DFT results

compound  space group  system  theory  remark  result
amorphous SiO2 with 4.1 OH per nm²  -  reaction O-H* + Ru(PhEt)(Et-chd) → O-Ru(PhEt)(Et-chd·H)* (Ru(PhEt)(Et-chd) = (1-ethyl-1,4-cyclohexadiene)(ethylbenzene)ruthenium) at a full inhibitor layer of bis(dimethylamino)dimethylsilane (bound by SiMe2(NMe2)2 + H* → SiC4H12N* + C2H7N; 2.1 per nm²), less one molecule per cell,, 1.45 nm² cell, gas at 10 Pa  transition-state theory on rev-vdW-DF2//r²SCAN+rVV10  not checked against measurements; a spectator ligand has slipped on or left its metal; one patch of a glass that a learned potential made; the reference layer relaxed to a lower form; the slab has a lower form; with estimated vibrations  Arrhenius activation energy referenced to the adsorbed state at 250 °C 1.95 eV; decadic logarithm of the rate coefficient in s⁻¹ for reaction out of the adsorbed state at 250 °C -5.7; log kb (base 10, backward reaction, s⁻¹) at 250 °C 6.4; log10(forward TOF / s⁻¹) at 250 °C, without the back reaction -12.5
Bi monovacancy in a free-standing BiOCl monolayer  -  -  DFT-HSE06  the same atoms are lower as another defect; such sites, shapes and spins missed their lab check  total spin magnetization for charge state 0 1 Bohr magnetons; total spin magnetization for charge state -1 0.0 Bohr magnetons; total spin magnetization for charge state -2 1 Bohr magnetons
InGaZnO4  P2/m  nitrogen–fluorine defect pair (N_O–F_O), ordered cations, ground-state configuration in each charge state  DFT-HSE06  not checked against measurements  lowest eigenvalue of the elastic dipole tensor in charge state 0 (positive for lattice expansion) 1.9 eV; intermediate eigenvalue of the elastic dipole tensor in charge state 0 (positive for lattice expansion) 3.2 eV; maximum eigenvalue of the elastic dipole tensor Pij for q = 0 (positive = expansive) 5.5 eV
process e⁻ + TaCl3(OH) → TaCl3⁻ + OH (DEA, gas phase)  -  -  ωB97M-V//ωB97X-D3(BJ)  not checked against measurements; a ground state's spin is unsure  thermochemical threshold Eth(0 K) 3.54 eV
ZrCl4-adsorbed hydroxylated bixbyite In2O3 (111) surface, 3.4 bridging OH groups/nm²  -  0.56 intact molecules per nm²  r²SCAN+rVV10  at best metastable, as a reacted form is lower in r2SCAN+rVV10; a bond of the surface opens  E_def(surface) 2.88 eV; E(adsorbate in adsorbed geometry) − E(relaxed free adsorbate) 2.08 eV; interaction energy between the distorted adsorbate and distorted surface -7.96 eV; Ec^nl contribution to E_ads -0.58 eV; ΔE_ZPE on adsorption 0.03 eV; highest harmonic wavenumber of the adsorbate 360 1/cm
monoclinic HfO2  P21/c  Sn on Hf's site, charge -1, spin 1/2, about C1 symmetry, nucleus: Sn with 6 O at 2.06 to 2.37 Å, part of the defect and with the most spin  PBEsol on HSE06 geometries  this charge is never the stable one; the isotropic part lacks core polarization  isotropic ¹¹⁹Sn hyperfine coupling constant A_iso -22808 MHz; axial component b of the tin-119 hyperfine tensor (A∥ = A_iso + 2b) -57.6 MHz
Mo  Im-3m  free-standing 0.95 nm thick (100) film, 6 monolayers  PBEsol + non-self-consistent spin-orbit coupling on rescaled r²SCAN geometries  -  DOS at EF 0.875 states/(eV atom)
non-crystalline Al2O3 with 7.2 surface OH groups per square nanometer  -  reaction O-H* + CoCp2 → O-Co(C5H5)* + CpH (CoCp2 = bis(cyclopentadienyl)cobalt), 1.11 nm² periodic slab, gas held at 10 Pa  transition-state theory on r²SCAN+rVV10  not checked against measurements; its electronic state is in doubt; one patch of a glass that a learned potential made; the slab has a lower form  activation energy from the local Arrhenius slope for gaseous product desorption at 250 °C 0.79 eV; log10 A (s⁻¹) for desorption of the gaseous product at 250 °C 18.9; decadic logarithm of the rate constant for release of the gaseous product from the surface in s⁻¹ at 250 °C 11.3
bixbyite Y2O3  -  interstitial oxygen (O_i), most stable geometry for each charge state  DFT-HSE06  not checked against measurements  (0/2−) transition level above the valence band 2.05 eV; pressure coefficient of ε(0/-2) − EV 11 meV/GPa; pressure coefficient of the (0/-2) transition level relative to the conduction band, as depth below the CBM 18 meV/GPa
gas-phase reaction AuMe3(OH2) → AuMe3 + H2O  -  -  a collision-limit estimate on PBE0-D3(BJ)  not checked against measurements  upper-bound log10 k(p→∞) at 200 °C, with k in s⁻¹ 10.5; upper-bound log10 k(p→∞) at 300 °C, with k in s⁻¹ 11.6; upper-bound log10 k(p→∞) at 400 °C, with k in s⁻¹ 12.3
P42/nmc tetragonal ZrO2:(La,F), La on 12.5% of cation sites, F on 6.25% of anion sites  -  fully relaxed, single Zr28La4O60F4 SQS  DFT-r2SCAN  the same calculation in r2SCAN+rVV10 missed its lab check; the tetragonal cell is distorted, and is tetragonal only on average  energy above the polar orthorhombic phase (Pca2_1) 12.4 meV per formula unit
individual Ir adatom at the Co(0001) B-step with triangular microfacets  -  -  RPBE  the adatom is metastable, as it's lower once it enters or rearranges the surface  adsorption energy difference between the foot of the step and the terrace (step minus terrace, negative if the step is favored) -0.834 eV